Simulation summary

Compound	Case	Theory	Remark	Result
the aqueous cleavage of the Si-O bond of Si(OH)3-OH by two HF	3 further explicit waters, etchant at 1 mol/L, its parts already together, associative path	PBE0-D3(BJ)/SMD//B3LYP-D4	this method missed its lab check	Gibbs energy of activation at 25 °C taken as the largest increase from the reactants or any preceding minimum 58.3 kJ/mol; per-bond log10 TST rate (rate in s⁻¹) for 1 M preassociated etchant at T = 25 °C 2.6
interstitial hydrogen near the interface between amorphous HfO<sub>2</sub> and the underlying amorphous SiO<sub>2</sub>	d = 4.0 Å from interface 2 into a-SiO<sub>2</sub>, bonding: 1 O (q = +1), 1 Si (q = -1), E<sub>F</sub> = VBM of a-HfO<sub>2</sub>, reference: molecular H<sub>2</sub>	r²SCAN	one site in one model; includes a wider rearrangement of the stack; its depth differs with its charge; not checked against measurements	formation energy (q = -1) 4.42 eV